Computed values

According to DFT (PBEsol), In4AlP4As in Imm2 has a calculated band gap of 0.47 eV.

At the RPBE level, InSc2BN4 in Cm (-1.5% biaxial strain in the (010) plane) (remark: doubtful: it relaxed to a cell whose proportions differ from the given one's by over 8%) shows a calculated band gap of 0.85 eV.

According to DFT (r2SCAN), ZrWMo2N4 in P2/m (uniaxial strain ∥ [010]: +3%) has a calculated band gap of 0.00 eV.

At the RPBE level, YGaO3 in R32 (R32 order with 57% unlike pairs) shows a calculated band gap of 2.65 eV.

In the lab, IrO2 (rutile, P42/mnm) shows a band gap of 0 eV (metallic, no gap). According to LAK, fluorite iridium(IV) oxide has a calculated band gap of 0.00 eV.

At the LAK level, a sheet of MoW3O8 shows a calculated band gap of 1.31 eV.

According to vdW-DF-cx, D022 HfAl3 in I4/mmm has a calculated band gap of 0.00 eV.

At the DFT (LDA) level, Al6P5As in P-4m2 (at the lattice parameters of Ga6P5As) shows a calculated band gap of 1.23 eV.

According to SCAN, Cd3Al in P-6m2 has a calculated band gap of 0.00 eV.

At the MS2 level, ThRu2Si2 in I4/mmm shows a calculated band gap of 0.00 eV.

According to DFT (LDA), YPdIn in F-43m has a calculated band gap of 0.00 eV.

According to GW (G₀W₀@PBE), half-Heusler TiPtGe in F-43m (+2.4% uniaxial strain along [001], other dimensions held) has a calculated band gap of 1.15 eV.

According to PBE0@PBE, Hf3SnO8 in P2/m (under 3 GPa pressure) has a calculated band gap of 5.60 eV.

At the DFT (LDA) level, PbRu3O8 in Cmmm (-1.5% isotropic strain within the (001) plane) shows a calculated band gap of 0.00 eV.

According to DFT (LDA), InScO3 in P3m1 (-2.4% isotropic strain within the (11-20) plane) has a calculated band gap of 2.16 eV.

According to PBE0@PBE, SrAl2SnO6 in I-42m (under 6 GPa pressure) has a calculated band gap of 3.23 eV.

At the mBJ+SOC level, caesium hexafluorohafnate (Cs2HfF6) in Fm-3m (under 5 GPa pressure) shows a calculated band gap of 9.42 eV.

When ZrO2 (cubic fluorite, Fm-3m) at ambient pressure is measured, the band gap is 5.8 eV (indirect). At the GW (G₀W₀@LDA) level, cubic ZrO2 in Fm-3m (at 6 GPa) shows a calculated band gap of 5.12 eV.

According to DFT (PBE), MgZn5O6 in P3m1 (-3% biaxial strain in the (10-10) plane) has a calculated band gap of 1.20 eV.

According to hybrid DFT (HSE06), LiAgCl2 in P4/mmm has a calculated band gap of 2.86 eV.

At the DFT (PBEsol) level, TiSiGeNbO8 in I-4m2 shows a calculated band gap of 0.00 eV.

According to HSE06@PBE, a freestanding sheet of WMoS4 (in-plane εxx = εyy = -1%) has a calculated band gap of 2.35 eV.

In experiments on unstrained Ta2O5 (phase not stated), the band gap is 4.2 eV (300 K). According to DFT (PBE), ditantalum pentoxide (Ta2O5) in Cmmm (+2% (100) biaxial strain, out-of-plane dimension fixed) has a calculated band gap of 2.10 eV.

According to DFT (PBE), Ag3Cu3Sn2 in Pmm2 (+2% isotropic strain within the (001) plane) has a calculated band gap of 0.00 eV.